DFT results

Compound; Space group; Case; Method; Remark; Result
tetragonal HfO2; -; B dopant on an O site; HSE06; "an unsure finite-size correction; the host's gap may be too narrow"; "(3-/5+) thermodynamic transition level above the valence band edge 4.56 eV; (3-/5+) thermodynamic transition level below the conduction band edge 1.76 eV"
zinc-blende BN; -; pair made of an O dopant on a N site and a N vacancy defect, minimum-energy configuration at every charge state; DD-r2SCAN; "the pair may not be bound; not checked against measurements"; "(0/2+) thermodynamic transition level above the valence band edge 3.49 eV; pressure coefficient of the (+2/0) transition level relative to the valence band maximum -2 meV/GPa; linear pressure coefficient of E_CBM − ε(+2/0) 6 meV/GPa"
4H-SiC; P63mc, no. 186; Ag dopant on a Si site, minimum-energy configuration at every charge state; r2SCAN; not checked against measurements; "(0/+) thermodynamic transition level above the valence band edge 0.20 eV; pressure coefficient of the (+1/0) transition level relative to the valence band maximum 4 meV/GPa; linear pressure coefficient of E_CBM − ε(+1/0) -1 meV/GPa"
β-Si3N4; P63/m; interstitial Ag, net spin 1 μB at charge 0 and 0 μB at charge -1; DD-r2SCAN; -; "acceptor ionization energy (-/0) 5.39 eV; (-/0) thermodynamic transition level below the conduction band edge 1.56 eV"
diamond cubic Si; -; pair made of In on a lattice site and interstitial C, minimum-energy configuration at every charge state; HSE06; -; "acceptor ionization energy (-/0) 0.64 eV; pressure coefficient of the (0/-1) transition level relative to the valence band maximum -7 meV/GPa; linear pressure coefficient of E_CBM − ε(0/-1) -11 meV/GPa"
α-quartz SiO2; P3221, no. 154; pair made of interstitial F and interstitial H, μ_tot(q = +1) = 1 μB, μ_tot(q = 0) = 0 μB, q = 0 in a metastable atomic configuration; DD-r2SCAN; -; "(0/+) thermodynamic transition level above the valence band edge 2.20 eV; donor ionization energy (0/+) 8.38 eV"
cubic diamond (C); -; N on a lattice site, minimum-energy configuration at every charge state; HSE06; -; "acceptor ionization energy (-/0) 4.61 eV; pressure coefficient of the (0/-1) transition level relative to the valence band maximum 5 meV/GPa; linear pressure coefficient of E_CBM − ε(0/-1) 0 meV/GPa"
Ga1 In1 O4 Zn1; P2/m, no. 10; pair made of a Li dopant on a Zn site and a N dopant on an O site, ordered cation sublattice, most stable configuration taken separately for each charge state; HSE06; "its two charges lie on unlike sites or axes; not checked against measurements"; "(-/3+) thermodynamic transition level above the valence band edge 1.31 eV; pressure coefficient of the (+3/-1) transition level relative to the valence band maximum -23 meV/GPa; linear pressure coefficient of E_CBM − ε(+3/-1) 47 meV/GPa"
Rh on Mo's site in free-standing monolayer 2H-MoS2; -; -; HSE06; such values missed their lab check; "(+/2+) thermodynamic transition level above the valence band edge -0.18 eV; (+/2+) thermodynamic transition level below the conduction band edge 2.41 eV; defect level ε(+2/+1) with respect to the vacuum level -6.56 eV; (0/+) thermodynamic transition level above the valence band edge 0.83 eV; donor ionization energy (0/+) 1.40 eV; defect level ε(+1/0) with respect to the vacuum level -5.55 eV"
2H-WSe2; P63/mmc, no. 194; interstitial Cu; r2SCAN+rVV10 with HSE06 band edges; "a lower state may be missing; less sure for a partly filled d or f shell"; "(0/+) thermodynamic transition level above the valence band edge 1.39 eV; donor ionization energy (0/+) 0.12 eV"
HfZrO4; Pc; Si on Hf's site, an ordered alloy, in its lowest form at each charge; r2SCAN; not checked against measurements; "acceptor ionization energy (-/0) 4.00 eV; pressure coefficient of the (0/-1) transition level relative to the valence band maximum -23 meV/GPa; linear pressure coefficient of E_CBM − ε(0/-1) 36 meV/GPa"
2H-WS2; P63/mmc, no. 194; Gd dopant on a W site; DD-RSH-CAM; "the carriers may be the host's own; not converged with the cell's size; this method missed its lab check; 4f levels left out"; "(2-/-) thermodynamic transition level above the valence band edge 0.94 eV; (2-/-) thermodynamic transition level below the conduction band edge 0.68 eV"